First-principles data

Formula & Symmetry & System & Method & Remark & Result \\
\hline
(110)-oriented InAgAu surface & I4mm & d$_{slab}$ = 6.7 Å & GGA-PBEsol & - & mean NN distance 2.829 Å; slab thickness between the outermost nuclei 4.989 Å; minimum interatomic distance 2.817 Å \\
(010)-oriented Ga$_2$PAs surface & P2$_1$/m & d$_{slab}$ = 5.9 Å & r2SCAN+SOC & doubtful: it includes the strain energy of another functional's geometry & surface energy per unit area 0.9 J m-2 \\
(10-10)-oriented Pd$_2$LaMgGe$_2$ surface & P-3m1 & d$_{slab}$ = 7.5 Å & r2SCAN+SOC & - & surface energy per unit area 1.4 J m-2 \\
ZnAg$_2$Ca$_3$ & P4/mmm & substitutional scandium impurity at the calcium site ($\mathrm{Sc_{Ca}}$) (next to 4 Ag and 4 Zn), site fraction 1/12 & r2SCAN+D3(BJ)-ATM & - & DOS within ~0.4 eV of E$_F$ 0.640 states/eV per atom \\
(001)-oriented Al$_2$GaCa surface & Pnma & d$_{slab}$ = 16.9 Å & PET-OMAD-S (machine-learned potential) & - & surface energy per unit area 0.8 J m-2 \\
Al$_4$Co$_8$Sc$_3$Zr & Pm-3m & - & HSE12s & doubtful & V/N 16 Å³ per atom \\
LiCuGa2Se4 & I-42m & - & GGA-PBEsol & - & formation energy -0.7 eV atom⁻¹ \\
(100)-oriented Ni$_2$ZrSi$_2$ surface & P4/nmm & d$_{slab}$ = 5.7 Å & GGA-PBEsol & - & calculated energy gap 0.0 eV \\
HfZrTa4Al2C8 & P1 & - & MACE-MPA-0 (machine-learned potential) & - & V/N 11 Å³ per atom \\
AuRu$_2$Y$_5$ & Fmmm & neutral ruthenium-site vacancy ($\mathrm{V_{Ru}}$) (site 1 of 2), 32-atom supercell, elemental reference states & HSE & doubtful: it includes the strain energy of another functional's geometry & E$_f$ 1.2 eV \\
MnTiZr$_2$S$_6$ & R3 & neutral sulfur-site vacancy ($\mathrm{V_{S}}$) (site 2 of 2), supercell of 30 atoms & GGA-PBEsol & - & DOS within ~0.4 eV of E$_F$ 0.566 states/eV per atom; spin polarisation near the Fermi level -18.33 %; net μ$_{spin}$ per cell 10.95 μB; highest spin moment of any atom 3.645 μB \\
(11-20)-oriented PtRbCsC$_2$ surface & P3m1 & d$_{slab}$ = 5.5 Å & r²SCAN & - & ionization potential (IP) 1.1 eV \\